* MoCoGe (space group P63mc), at 6 GPa: PET-OMat-S (machine-learned potential) enthalpy with the Pnma phase taken as zero 94.28 meV per atom